compound & method & formation energy [eV/atom] \\
\hline
LN-type SnZnO$_{3}$ & DFT (PBEsol) & -1.60 \\